First-principles data

At the r2SCAN level, PtUAs (space group No. 186) shows a largest atom-resolved magnetic moment of 2.58 Bohr magnetons, a saturation magnetisation μ_0M_s of 0.55 T, a modulus of the electron spin polarization P(EF) of 79 % and a ferromagnetic stabilization energy relative to the lowest competing magnetic order of 4.7 meV per magnetic atom.
At the r²SCAN+rVV10 level, RbBe2F5 (space group P31m) shows a ΔEf of -3.4 eV/atom.